When an In atom (bonded to 5 O; 3.31 Å from the defect) at interstitial H (charge -1; as H on metal; nearest metals In at 1.8 Å, In at 2.0 Å, In at 3.0 Å, Ga at 3.0 Å and Zn at 3.2 Å) in non-crystalline In–Ga–Zn oxide with [In]:[Ga]:[Zn] = 2:1:2 is calculated with HSE06 on r²SCAN geometries (remark: such values missed their lab check, which had only other elements; a learned potential made the glass; usually not the lowest form at this charge), the quadrupole coupling constant C_Q of ¹¹⁵In is -188 MHz.
We ran rev-vdW-DF2 on cyclo[C(CHCH2)CHCHCHCH] adsorbed on Ni-terminated δ-Ni2Si(100) (axes b < a < c) and found that its d(C_ads–Ni_surf), shortest is 2.04 Å and its longest carbon-carbon bond length in the adsorbate is 1.47 Å.
We ran r²SCAN ΔSCF on r²SCAN+rVV10 geometries on a surface Mo atom (bonded to O and 10 Mo, and to O of the adsorbate; 1.1 Å below the adsorbate-free surface's top heavy atom; one of 3 alike) beside reacted RuO4 (split into O3Ru (on Mo) and O (on Mo)) on O-covered Mo(110) (0.50 ML, threefold sites, 2×1) (0.89 nm⁻² coverage) (remark: its lab check passed, but had no case like this; other products may be lower) and found that its Mo 3d5/2 core-level binding energy relative to EF (calibrated against one experimental peak) is 228.26 eV, its Mo 3d5/2 BE shift from the substrate signal is 0.37 eV, its initial-state contribution to the Mo 3d5/2 core-level shift relative to the substrate peak is 0.44 eV and its Mo 3d5/2 core-level shift from the substrate line (final-state part only) is -0.07 eV.
When gaseous MnOF (name: fluorooxomanganese) is calculated with PBE0-D3(BJ)//ωB97X-D3(BJ) (remark: not checked against measurements), the VIE is 10.55 eV, the IE_ad is 10.33 eV, the VEA is 2.11 eV, the adiabatic electron affinity is 2.24 eV and the negative-ion vertical detachment energy is 2.41 eV.
When an ordered monolayer of the alcohol C4H10O (R-OH → RO* + H*, R = butyl, H* on a surface anion) on clean Cu2O(111) surface (areal density 4.84 nm⁻², 3-molecule supercell) is calculated with optB88-vdW on rev-vdW-DF2 geometries (remark: this kind of calculation missed its lab check; such changes were mostly too negative; a non-stoichiometric surface may be more stable; not every molecule is bonded to the surface; protons moved, so the layer isn't quite the equation's product; includes a rearrangement of the surface), the work function shift ΔΦ on coating (vacuum-level step, excluding band bending) is -1.69 eV.
When La-doped, O-deficient Pca2_1 Hf0.5Zr0.5O2 with La on 6.25% of cation sites and O vacancies on 1.56% (charge-compensating) plus 3.12% (uncompensated) of the O sites (zero pressure, one Hf15Zr15La2O61 SQS) is calculated with r²SCAN+rVV10 (remark: not checked against measurements), the unit-cell dimension a is 5.275 Å, the b lattice parameter is 5.060 Å and the lattice constant c is 5.091 Å.
When O vacancy with added Cl near the amorphous Al2O3/amorphous InGaZnO4 interface (a-InGaZnO4 side of interface 2, d = 0.7 Å) is calculated with HSE06 (remark: one site in one model; a lower structure may be missing; not checked against measurements), the defect passivation energy, Cl2 molecule reference, mid-gap Fermi level of amorphous InGaZnO4 (negative = energy released) is -0.63 eV and the reaction energy for passivating the defect with HCl and liberating 1/2 H2, Fermi level at the middle of the amorphous InGaZnO4 band gap (exothermic negative) is 0.35 eV.
We ran RPBE + a wind-force scattering model on the jump of one matrix aluminum atom into an adjacent vacant aluminum site in Al1 Cu1 in C2/m (2.85 Å hop, Δr = (0.19, -0.5, 0.08) in fractional coordinates of the cell with β = 125°, from the Al 4i site (NN Cu, 2.43 Å) to a symmetry-equivalent site) (remark: the same calculation in r2SCAN missed its lab check) and found that its electromigration wind-force coefficient K, Z*_wind × ρ, with j parallel to the jump vector (negative = force in the direction of electron flow) is -88 μΩ-cm.
When the exchange reaction RhCl3(g) + Si2H6(g) → RhHCl2(g) + SiH3SiH2Cl(g) is calculated with ωB97M-V on a saddle from the learned potential OrbMol-v2 (remark: not checked against measurements; DFT didn't confirm this saddle; a ground state's spin is unsure), the electronic energy of the singlet transition state relative to the separated reactants is -128.1 kJ/mol.
When C2H2* dissociation to 2 CH* on Rh(111) pre-covered with 11.9 O atoms/nm² (A = 1.01 nm²) is calculated with harmonic transition-state theory on RPBE//rev-vdW-DF2 (remark: the layer rearranges into a higher form than its reference, and a lower one may exist), the log10 of the forward rate coefficient in s⁻¹ at 200 °C is -3.6, the log10 of the forward rate coefficient in s⁻¹ at 300 °C is -0.7, the log10 of the forward rate coefficient in s⁻¹ at 400 °C is 1.4 and the log10 of the reverse rate constant in s⁻¹ at 300 °C, per site at unit coverages is -2.0.
When Ge on Al's site in wurtzite AlN in P63mc (in its lowest form at each charge) is calculated with HSE06 (remark: not checked against measurements), the relaxation volume of the defect with charge -1, electron chemical potential at the VBM is 9.2 Å3, the relaxation volume at charge -1, Fermi level at the bottom of the conduction band is 2.2 Å3, the rate of change of the formation energy with equibiaxial tensile strain in (001), charge -1, Fermi level at the top of the valence band is -157 meV/% and the rate of change of formation energy with axial tensile strain, stress applied along [100] only, charge -1, electron chemical potential at the valence band maximum is -56 meV/%.
When the isolated neutral Ar–Sb diatomic system (lowest electronic state found, head-on collision, vs. center-of-mass energy) is calculated with scalar-relativistic CCSD(T) (remark: not checked against measurements), the apsis of the collision at 1000 eV is 0.596 Å and the apsis of the collision at 3000 eV is 0.4016 Å.
When the reactant complex of the gas-phase ligand exchange Ir(EtCp)(chd) + AlH3 → IrH(chd) + AlH2(EtCp) (singlet; chd: 1,3-cyclohexadiene) is calculated with ωB97M-V//ωB97X-D3(BJ) (remark: not checked against measurements), the H − H(separated reactants) at 298 K is -52.9 kJ/mol.
We ran optB88-vdW//r²SCAN+rVV10 on the reaction O-H* + Mo(C6H6)2 → O-Mo(C6H6)(C6H6·H)* at a full inhibitor layer of bis(dimethylamino)dimethylsilane (bound by SiMe2(NMe2)2 + H* → SiC4H12N* + C2H7N; 2.1 per nm²), less one molecule per cell, on amorphous SiO2 with 4.1 OH per nm² (1.45 nm² cell) (remark: not checked against measurements; a spectator ligand has slipped on or left its metal; one patch of a glass that a learned potential made; the reference layer relaxed to a lower form; the slab has a lower form) and found that its activation energy Ea referenced to the adsorbed state is 1.85 eV.
When the gas-phase ion-pair formation e⁻ + InCl2(NEt2) → InCl2⁻ + NEt2⁺ (rearranged) + e⁻ is calculated with B2GP-PLYP-D3(BJ)//ωB97X-D3(BJ) (remark: not checked against measurements), the reaction threshold energy from thermochemistry at 0 K is 4.16 eV.
When an O atom (bonded to 2 In and 2 Ga at 1.88 to 2.39 Å) in amorphous indium gallium oxide with an atomic In:Ga ratio of 1:2 (quenched structure 1, no defects) is calculated with r2SCAN (remark: such values missed their lab check; a learned potential made the glass), the ¹⁷O quadrupolar coupling constant C_Q is -2.74 MHz and the EFG asymmetry parameter η is 0.39.